Computed values

| compound | symmetry | system | theory | result |
|---|---|---|---|---|
| Ga3InCo8Fe4 | Pm-3m, #221 | - | DFT (LDA) | density of states N(E) averaged over approximately EF ± 0.4 eV 0.795 states/eV per atom; spin polarization near EF -40.18 %; highest spin magnetic moment among all atomic sites 2.709 Bohr magnetons |
| GaAu3Mg4 | P4/mmm, #123 | - | hybrid DFT (HSE06) | density of states N(E) averaged over approximately EF ± 0.4 eV 0.239 states/eV per atom |
| AuPtCaSr | F-43m, #216 | - | DFT-PBEsol | compression modulus 60 GPa |
| AlGa2Sr2(010) surface | C2/m, #12 | t_film = 9.2 Å | WC | vacuum work function 2.54 eV |